Computed values

DFT (r2SCAN) gives tetragonal LiRh2Ti (P4/mmm) a D_calc of 8.093 g/cm3, an average nearest-neighbor distance of 2.584 Å, a length of lattice vector a of 3.029 Å, a unit-cell parameter c of 5.828 Å and a mean bond length between the Li site and its 14 nearest neighbours of 2.755 Å.

DFT (r2SCAN) predicts that Ta2WAl (P4/mmm) has a D_calc of 14.17 g/cm3, an average nearest-neighbor distance of 2.794 Å, a length of lattice vector a of 3.334 Å, a unit-cell parameter c of 6.039 Å and a mean bond length between the Al site and its 8 nearest neighbours of 2.811 Å.

DFT (r2SCAN) gives tetragonal Au3Ta (I4/mmm) a D_calc of 18.58 g/cm3, an average nearest-neighbor distance of 2.845 Å, a length of lattice vector a of 4.304 Å, a unit-cell parameter c of 7.446 Å and a mean bond length between the Au site and its 12 nearest neighbours of 2.911 Å.

DFT-PBEsol predicts that tetragonal Au2GaMg (P4/mmm) has a D_calc of 12.07 g/cm3, an average nearest-neighbor distance of 2.808 Å, a length of lattice vector a of 4.336 Å, a unit-cell parameter c of 3.570 Å and a mean bond length between the Au site and its 12 nearest neighbours of 2.894 Å.

DFT (r2SCAN) gives orthorhombic HfLiNO (Pmmn) a D_calc of 8.368 g/cm3, an average nearest-neighbor distance of 2.131 Å, a length of lattice vector a of 3.182 Å, a lattice parameter b of 4.286 Å, a unit-cell parameter c of 6.271 Å and a mean bond length between the Hf site and its 6 nearest neighbours of 2.158 Å.

DFT (r2SCAN) predicts that tetragonal Ag3Al4Ni (P4/mmm) has a D_calc of 6.724 g/cm3, an average nearest-neighbor distance of 2.688 Å, a length of lattice vector a of 2.907 Å, a unit-cell parameter c of 14.33 Å and a mean bond length between the Ni site and its 8 nearest neighbours of 2.477 Å.

DFT (r2SCAN) predicts that monoclinic Hf2N4Zr (C2/m) has a D_calc of 8.988 g/cm3, an average nearest-neighbor distance of 2.160 Å, a length of lattice vector a of 10.66 Å, a lattice parameter b of 3.218 Å, a unit-cell parameter c of 5.629 Å and a β (conventional cell) of 105.3 degrees.

hybrid DFT (HSE06) predicts that CsTaO3 (Cmmm) has a D_calc of 8.127 g/cm3, an average nearest-neighbor distance of 2.182 Å, a length of lattice vector a of 6.167 Å, a lattice parameter b of 12.01 Å, a unit-cell parameter c of 3.992 Å and a mean bond length between the Cs site and its 12 nearest neighbours of 3.023 Å.

DFT (r2SCAN) gives MgCd3SeS3 (R3m) a D_calc of 4.367 g/cm3, an average nearest-neighbor distance of 2.507 Å, a length of lattice vector a of 8.320 Å, a unit-cell parameter c of 10.21 Å, a mean bond length at the S site for 4-fold coordination of 2.530 Å and a mean bond length at the Se site for 4-fold coordination of 2.612 Å.

DFT (r2SCAN) gives La2Au (R-3m) a D_calc of 7.949 g/cm3, an average nearest-neighbor distance of 3.083 Å, a length of lattice vector a of 4.841 Å, a unit-cell parameter c of 14.66 Å and a mean bond length between the Au site and its 6 nearest neighbours of 3.083 Å.

DFT (r2SCAN) predicts that tetragonal Al4GaSb5 (I-4m2) has a D_calc of 4.448 g/cm3, an average nearest-neighbor distance of 2.671 Å, a length of lattice vector a of 4.372 Å, a unit-cell parameter c of 30.72 Å and a mean bond length between the Sb site and its 4 nearest neighbours of 2.672 Å.

DFT (r2SCAN) gives tetragonal AgAuMgY (I4/mmm) a D_calc of 8.411 g/cm3, an average nearest-neighbor distance of 2.939 Å, a length of lattice vector a of 4.871 Å, a unit-cell parameter c of 13.91 Å, a mean bond length at the Au site for 14-fold coordination of 3.187 Å and a mean bond length at the Ag site for 14-fold coordination of 3.199 Å.

DFT (r2SCAN) predicts that tetragonal PdV (P4/mmm) has a D_calc of 9.419 g/cm3, an average nearest-neighbor distance of 2.665 Å, a length of lattice vector a of 2.665 Å, a unit-cell parameter c of 3.907 Å and a mean bond length between the Pd site and its 12 nearest neighbours of 2.698 Å.

In experiments on Pd5Si (monoclinic, P21), the density is 10.76 g/cm³ (calculated from X-ray cell). DFT (r2SCAN) gives rhombohedral Pd5Si (R32) a D_calc of 10.76 g/cm3, an average nearest-neighbor distance of 2.708 Å, a length of lattice vector a of 4.710 Å, a unit-cell parameter c of 13.49 Å and a mean bond length between the Si site and its 12 nearest neighbours of 2.728 Å.

hybrid DFT (HSE06) predicts that rhombohedral Bi2Cs2K2Zn (R-3m) has a D_calc of 3.880 g/cm3, an average nearest-neighbor distance of 3.247 Å, a length of lattice vector a of 6.473 Å, a unit-cell parameter c of 29.27 Å and a d_avg (Bi site to first-shell neighbours) of 2.577 Å.

DFT (r2SCAN) gives Sc3AuGa3Si2 (P-62m) a D_calc of 6.338 g/cm3, an average nearest-neighbor distance of 2.631 Å, a length of lattice vector a of 6.671 Å, a unit-cell parameter c of 4.060 Å and a mean bond length between the Au site and its 9 nearest neighbours of 2.704 Å.

DFT-PBEsol predicts that monoclinic CoSiSn (P21/m) has a D_calc of 7.355 g/cm3, an average nearest-neighbor distance of 2.416 Å, a length of lattice vector a of 4.539 Å, a lattice parameter b of 4.016 Å, a unit-cell parameter c of 5.301 Å and a β (conventional cell) of 106.0 degrees.

DFT-PBEsol gives GaSbSSe3 (P1) a D_calc of 4.705 g/cm3, an average nearest-neighbor distance of 2.368 Å, a length of lattice vector a of 5.551 Å, a lattice parameter b of 5.651 Å, a unit-cell parameter c of 6.450 Å and a mean bond length between the Sb site and its 4 nearest neighbours of 2.493 Å.

In the lab, unstrained NY (cubic, Fm-3m) shows a density of 5.9 g/cm³ (theoretical (fully dense) density). hybrid DFT (HSE06) predicts that rock-salt NY (+0.5% (001) biaxial strain) has a D_calc of 5.833 g/cm3, an average nearest-neighbor distance of 2.434 Å, a d_min(Y–first shell) of 2.434 Å, a longest Y–X distance (X = first-shell neighbor) of 2.453 Å and a lattice strain Δd/d0 of the (001) planes of -0.267 %.

DFT (r2SCAN) gives rhombohedral Al2BGaP4 (R3m) a D_calc of 2.931 g/cm3, an average nearest-neighbor distance of 2.215 Å, a length of lattice vector a of 3.716 Å, a unit-cell parameter c of 36.72 Å and a d_avg (P site to first-shell neighbours) of 2.278 Å.

DFT (r2SCAN) predicts that orthorhombic Cd3S2Te (Cmc21) has a D_calc of 5.170 g/cm3, an average nearest-neighbor distance of 2.600 Å, a length of lattice vector a of 12.96 Å, a lattice parameter b of 7.453 Å, a unit-cell parameter c of 7.034 Å and a mean bond length at the Te site for 4-fold coordination of 2.828 Å.

DFT (r2SCAN) predicts that tetragonal AlMo2Rh (I4/mmm) has a D_calc of 9.114 g/cm3, an average nearest-neighbor distance of 2.586 Å, a length of lattice vector a of 3.656 Å, a unit-cell parameter c of 8.771 Å and a mean bond length between the Al site and its 12 nearest neighbours of 2.765 Å.

DFT (r2SCAN) gives cubic Co2LiSn (Fm-3m) a D_calc of 7.970 g/cm3, an average nearest-neighbor distance of 2.545 Å, a length of lattice vector a of 5.877 Å and a mean bond length between the Li site and its 8 nearest neighbours of 2.545 Å.

DFT (r2SCAN) gives tetragonal Br4Fr5H (I4/m) a D_calc of 4.854 g/cm3, an average nearest-neighbor distance of 3.524 Å, a length of lattice vector a of 11.54 Å, a unit-cell parameter c of 7.376 Å and a mean bond length between the Br site and its 6 nearest neighbours of 3.709 Å.

DFT (r2SCAN) predicts that monoclinic AlBGa2N3Sb (Pm) has a D_calc of 5.464 g/cm3, an average nearest-neighbor distance of 1.846 Å, a length of lattice vector a of 5.407 Å, a lattice parameter b of 3.309 Å, a unit-cell parameter c of 5.794 Å and a β (conventional cell) of 91.26 degrees.

DFT (r2SCAN) gives tetragonal Rh4Ti (I4/m) a D_calc of 10.92 g/cm3, an average nearest-neighbor distance of 2.660 Å, a length of lattice vector a of 6.005 Å, a unit-cell parameter c of 3.877 Å and a mean bond length between the Rh site and its 12 nearest neighbours of 2.704 Å.

DFT (r2SCAN) gives monoclinic GaZnZr (C2/m) a D_calc of 7.349 g/cm3, an average nearest-neighbor distance of 2.591 Å, a length of lattice vector a of 9.874 Å, a lattice parameter b of 4.171 Å, a unit-cell parameter c of 6.575 Å and a β (conventional cell) of 130.9 degrees.

r2SCAN+D3(BJ) gives trigonal AlSSbSi (P3m1) a D_calc of 3.414 g/cm3, an average nearest-neighbor distance of 2.422 Å, a length of lattice vector a of 3.812 Å, a unit-cell parameter c of 8.073 Å and a mean bond length between the Sb site and its 3 nearest neighbours of 2.546 Å.

r2SCAN+rVV10 gives monoclinic C2O4Si (C2/c) a D_calc of 2.151 g/cm3, an average nearest-neighbor distance of 1.331 Å, a length of lattice vector a of 10.64 Å, a lattice parameter b of 4.888 Å, a unit-cell parameter c of 8.580 Å and a β (conventional cell) of 126.5 degrees.

As measured, Ag2HgGeS4 (orthorhombic) has a density of 5.629 g/cm³ (X-ray density). DFT (r2SCAN) predicts that Ag2HgGeS4 (I-4) has a D_calc of 5.520 g/cm3, an average nearest-neighbor distance of 2.357 Å, a length of lattice vector a of 5.804 Å, a unit-cell parameter c of 11.03 Å and a mean bond length between the S site and its 4 nearest neighbours of 2.479 Å.

DFT (r2SCAN) gives tetragonal AlCr6Si (P4/mmm) (remark: doubtful) a D_calc of 5.978 g/cm3, an average nearest-neighbor distance of 2.540 Å, a length of lattice vector a of 4.129 Å, a unit-cell parameter c of 5.980 Å and a mean bond length between the Cr site and its 12 nearest neighbours of 2.673 Å.

DFT (r2SCAN) gives hexagonal NbSe (P-6m2) a D_calc of 7.994 g/cm3, an average nearest-neighbor distance of 2.641 Å, a length of lattice vector a of 3.442 Å, a unit-cell parameter c of 3.479 Å and a mean bond length between the Se site and its 6 nearest neighbours of 2.641 Å.